First-principles data

YTaO4 (space group P2/c, no. 13), temperature: 300; Boltzmann equation in PET-MAD, on a structure that the potential relaxed and DFT didn't; average lattice thermal conductivity at room temperature from the Boltzmann transport equation with a machine-learned potential 6.95 W/m-K; lattice thermal conductivity along the most conductive direction at room temperature from the Boltzmann transport equation with a machine-learned potential 8.41 W/m-K; Boltzmann-transport lattice thermal conductivity κl along the poorest-conducting direction at room temperature from a machine-learned force field 4.84 W/m-K; max-to-min anisotropy ratio of the phonon thermal conductivity at room temperature from BTE calculations with a machine-learned force field 1.74; mean phonon thermal conductivity κph at room temperature for isotopically pure material (Boltzmann transport, machine-learned force field) 6.95 W/m-K; mode-averaged relative phonon linewidth ⟨Γ/ω⟩ (MLFF + BTE, 300 K) 1.9 %
BaNb2O6 (space group R3m, no. 160); DFT (r2SCAN); highest piezoelectric coupling k² for thickness-longitudinal vibration 32.3 %; highest longitudinal piezoelectric charge constant 24.5 pC/N; maximum longitudinal piezoelectric stress coefficient 3.47 C m⁻²; largest transverse piezoelectric stress coefficient e31,f of a film clamped in plane 1.64 C m⁻²; largest g33 over all crystal orientations 97.4 mV m/N; maximum piezoelectric energy-harvesting FOM (e31,f)²/(ε_0ε_r) 6.3 GPa
Li5OBr3 (space group Immm, no. 71); DFT-PBEsol; static dielectric constant ε0 15.9
YScS2 (space group R-3m, no. 166); DFT (r2SCAN); formation energy -2.17 eV per atom
YZrN2 (space group R-3m, no. 166); DFT (r2SCAN); mass density 6.57 g/cm³; signed distance to the hull of all other phases (positive above) -26 meV atom⁻¹; cohesive energy 6.82 eV per atom; density of states at the Fermi energy 0.23 per eV per atom
HoAg2Al (space group Fm-3m, no. 225); PBEsol, quasi-harmonic to first order; direction-averaged linear CTE at room temperature from PBEsol 17.5 ×10⁻⁶ K⁻¹; mean linear CTE (300–1000 K, PBEsol) 18.0 ×10⁻⁶ K⁻¹; mode-averaged Grüneisen parameter at room temperature calculated with the PBEsol functional 2.37; (∂P/∂T)_V at room temperature from PBEsol 5.08 MPa/K
La2CF (space group R-3m, no. 166); DFT (r2SCAN); room-temperature resistivity 31.6 μΩ-cm
Sr2Mg2Rh (space group P4/nmm, no. 129); a learned potential, which relaxed it where DFT didn't; average atomic volume at the MLIP-relaxed geometry 33.76 Å3/atom; formation energy after relaxation with a machine-learned potential only -0.172 eV per atom; energy above the hull after geometry optimization with a machine-learning force field alone 73 meV atom⁻¹